Simulation summary

When BaMoO3 (01-15) in R-3m is calculated with r2SCAN, the E_surf is 1.14 J/m2.
When Ca2CuIn in Cm is calculated with r2SCAN, the magnetization M is 0.00 μB per atom.